Simulation summary

crystal & case & functional & remark & result \\
\hline
a free-standing (100) film of 6 cation layers cut from non-polar orthorhombic (Pbcn) Hf0.5Zr0.5O2 & indexed on a 4.9 × 5.7 × 5.2 Å cell, Hf and Zr in alternate planes, with 1 × (O replaced by 2 F) on each face per 30 Å² cell & r2SCAN+rVV10 & not checked against measurements; the k-mesh can miss a band edge & VBM depth below the mean vacuum level of the two faces 8.62 eV; χ (mean of both faces) 3.55 eV; theoretical bandgap (counting any surface states) 5.07 eV \\
SiMe3Cl adsorbed on chlorinated α-Al2O3(0001), with 5.1 terminal Cl and 5.1 bridging OH per nm² & 0.73 intact molecules per nm² & r2SCAN+rVV10 & - & net Bader charge of the adsorbate 0.05 e; adsorption-induced vacuum level shift -0.98 eV \\